First-principles data

Within r²SCAN+U, MgFe2F7 (P1) is found to have a computed band-gap energy of 0.91 eV.
Within DFT-HSE06, the thallium aluminum oxide TlAlO3 (Pnma, #62) is found to have a net magnetic moment μ of 0.00 μB per atom.